Simulation summary

Q: What does r2SCAN+rVV10 give for Cl substituting for B (9-fold site) in Nb3B4 (C2/m) (1 in 20)?
A: The density of states within about 0.4 eV of the Fermi level is 0.307 states/eV per atom.

Task: estimate the r2SCAN result for Sr_i (q = 0) in SrCa8Pd6 (R-3) (30 atoms/cell).
Answer: density of states within about 0.4 eV of the Fermi level 0.428 states/eV per atom

Q: What does HSE06 give for V_Nb (q = 0) in a sheet of TaNbAgS4 (28 atoms/cell)?
A: The density of states within about 0.4 eV of the Fermi level is 0.389 states/eV per atom.

Task: estimate the PBEsol result for Ta_V in V2PdAuS4 (P-3m1) (1 out of 8).
Answer: density of states within about 0.4 eV of the Fermi level 0.385 states/eV per atom

Q: What does PBEsol give for BaCaRu3O10 (Cm)?
A: The density of states within about 0.4 eV of the Fermi level is 0.573 states/eV per atom, the spin polarisation near the Fermi level is 2.26 % and the largest spin moment on one atom is 0.174 μB.

Task: estimate the optB88-vdW result for V_B (q = 0) in W2B (I4/mcm) (24 atoms/cell).
Answer: density of states within about 0.4 eV of the Fermi level 0.538 states/eV per atom

Q: What does PBEsol give for Co substituting for Rh in NbRhNi4 (F-43m) (1 in 4) (remark: doubtful: two programs disagree under PBEsol)?
A: The density of states within about 0.4 eV of the Fermi level is 1.178 states/eV per atom, the net spin moment of the cell is 2.793 μB and the largest spin moment on one atom is 1.451 μB.

Task: estimate the r2SCAN result for HfMn8Al3 (P3m1) (remark: doubtful).
Answer: density of states within about 0.4 eV of the Fermi level 0.794 states/eV per atom, spin polarisation near the Fermi level -36.86 % and largest spin moment on one atom 3.272 μB

Task: estimate the PBEsol result for Sn3Si5C4Ge4 (Cm).
Answer: density of states within about 0.4 eV of the Fermi level 0.104 states/eV per atom and energy of mixing from Si2CGe and Sn2CGe in the Pmc21 structure -30.46 meV/atom

Q: What does r2SCAN+SOC give for Ba3CaAu (R-3m)?
A: The density of states within about 0.4 eV of the Fermi level is 1.228 states/eV per atom.

Task: estimate the r2SCAN+D3(BJ) result for Pt_S (q = 0) in PtSTe (C2/m) (36 atoms/cell).
Answer: density of states within about 0.4 eV of the Fermi level 0.211 states/eV per atom

Q: What does r2SCAN give for Ga_Al (q = 0) (next to 4 Ag, 7 Al and 1 Ga) in Ag2GaAl6 (C2/m) (27 atoms/cell)?
A: The density of states within about 0.4 eV of the Fermi level is 0.384 states/eV per atom.

Q: What does PBEsol give for CaMgIn (Pnma)?
A: The density of states within about 0.4 eV of the Fermi level is 0.615 states/eV per atom.

Task: estimate the r2SCAN+SOC result for V_Sn (q = 0) in LuPdSn (P31m) (27 atoms/cell).
Answer: density of states within about 0.4 eV of the Fermi level 0.404 states/eV per atom

Task: estimate the r2SCAN+rVV10 result for V_C (q = 0) in LaCoC (P42/mmc) (24 atoms/cell) (remark: doubtful).
Answer: density of states within about 0.4 eV of the Fermi level 0.528 states/eV per atom

Task: estimate the HISS result for F_O (next to 2 Ir and 1 Ru) in RuIrO4 (Cmmm) (1 out of 16).
Answer: density of states within about 0.4 eV of the Fermi level 0.232 states/eV per atom

Task: estimate the PBEsol result for Mo5Al (C2/m).
Answer: density of states within about 0.4 eV of the Fermi level 0.625 states/eV per atom, shear modulus (Hill average) 109.4 GPa, Young's modulus (Hill average) 285.1 GPa, Poisson's ratio (Hill average) 0.303, longitudinal speed of sound in a polycrystal 6.469 km/s and transverse speed of sound in a polycrystal 3.442 km/s

Q: What does r2SCAN+rVV10 give for V_Ni (q = 0) in TiCo2Ni (P4/mmm) (32 atoms/cell) (remark: doubtful)?
A: The density of states within about 0.4 eV of the Fermi level is 0.509 states/eV per atom, the spin polarisation near the Fermi level is -77.55 %, the net spin moment of the cell is 14.24 μB and the largest spin moment on one atom is 1.396 μB.

Task: estimate the LAK result for ZrS (P4/nmm).
Answer: density of states within about 0.4 eV of the Fermi level 0.587 states/eV per atom

Q: What does PBEsol give for Ga_Ge in SrRuFeGe2 (I-4m2) (25% Ga doping)?
A: The density of states within about 0.4 eV of the Fermi level is 0.744 states/eV per atom, the spin polarisation near the Fermi level is -41.13 %, the net spin moment of the cell is 3.827 μB and the largest spin moment on one atom is 2.023 μB.

Q: What does PBEsol give for V_In (q = 0) (site 2 of 2) in Pd12In3Sb (P4/mmm) (32 atoms/cell)?
A: The density of states within about 0.4 eV of the Fermi level is 0.748 states/eV per atom.

Q: What does N12-SX give for As substituting for P (next to 3 Ir and 6 Mg) in MgIrP (P-62m) (16.7% As)?
A: The density of states within about 0.4 eV of the Fermi level is 0.161 states/eV per atom.

Q: What does r2SCAN+SOC give for As substituting for Pt in A15 Mo3Pt (Pm-3n) (1 in 8)?
A: The density of states within about 0.4 eV of the Fermi level is 0.869 states/eV per atom.

Task: estimate the BLYP result for La2Ag3Zn4In (P-4m2).
Answer: density of states within about 0.4 eV of the Fermi level 0.712 states/eV per atom